* MgSiSb2 (Pna21): PET-OMAD-S (machine-learned potential) mean atomic volume 30 Å^3/atom
* HfCo6Ge6 (P6/mmm), -2% uniaxial strain parallel to [11-20]: GGA-PBEsol mean atomic volume 13 Å^3/atom